Computed values

r2SCAN run on wurtzite GaN (P63mc), As on N's site next to interstitial Li, charge +1 (remark: such values missed their lab check) finished: ΔE_B(N 1s) relative to the perfect crystal (initial state, mean of 2 atoms 2.4 Å from the defect centre) = 0.62 eV, ΔE_B(N 1s) relative to the perfect crystal (initial state, mean of 2 atoms 2.7 Å from the defect centre) = 0.52 eV, initial-state chemical shift of the nitrogen 1s binding energy for one atom 3.2 Å from the centre of the defect, referenced to the perfect lattice = 0.65 eV, initial-state chemical shift of the nitrogen 1s binding energy for one atom 4.5 Å from the centre of the defect, referenced to the perfect lattice = 0.22 eV
r2SCAN run on AlN (aluminium nitride), Zn–Zr complex (Zn_{Al}–Zr_{Al}), net charge 0 e (remark: such values missed their lab check) finished: initial-state chemical shift of the nitrogen 1s binding energy for one atom 1.3 Å from the centre of the defect, referenced to the perfect lattice = 0.10 eV, initial-state chemical shift of the nitrogen 1s binding energy for one atom 2.2 Å from the centre of the defect, referenced to the perfect lattice = 0.18 eV, ΔE_B(N 1s) relative to the perfect crystal (initial state, mean of 2 atoms 2.5 Å from the defect centre) = -0.40 eV, ΔE_B(N 1s) relative to the perfect crystal (initial state, mean of 2 atoms 3.2 Å from the defect centre) = 0.32 eV, initial-state chemical shift of the nitrogen 1s binding energy for one atom 3.4 Å from the centre of the defect, referenced to the perfect lattice = -0.42 eV, initial-state chemical shift of the nitrogen 1s binding energy for one atom 4.3 Å from the centre of the defect, referenced to the perfect lattice = 0.52 eV
r2SCAN run on h-boron nitride, Si–Si complex (Si_{B}–Si_{B}), using measured cell parameters, net charge 0 (remark: such values missed their lab check) finished: initial-state chemical shift of the nitrogen 1s binding energy for one atom 0.9 Å from the centre of the defect, referenced to the perfect lattice = -0.53 eV, initial-state chemical shift of the nitrogen 1s binding energy for one atom 2.0 Å from the centre of the defect, referenced to the perfect lattice = 0.28 eV, initial-state chemical shift of the nitrogen 1s binding energy for one atom 2.1 Å from the centre of the defect, referenced to the perfect lattice = -0.29 eV, initial-state chemical shift of the nitrogen 1s binding energy for one atom 2.7 Å from the centre of the defect, referenced to the perfect lattice = 0.26 eV, initial-state chemical shift of the nitrogen 1s binding energy for one atom 2.8 Å from the centre of the defect, referenced to the perfect lattice = -0.52 eV, initial-state chemical shift of the nitrogen 1s binding energy for one atom 3.0 Å from the centre of the defect, referenced to the perfect lattice = 2.08 eV
r2SCAN run on β-trisilicon tetranitride, Ti–vacancy complex (Ti_{Si}–V_{N}), q = +3, N site (3 × Si, 1.73 Å) (remark: such values missed their lab check) finished: initial-state chemical shift of the nitrogen 1s binding energy for one atom 4.3 Å from the centre of the defect, referenced to the perfect lattice = 2.19 eV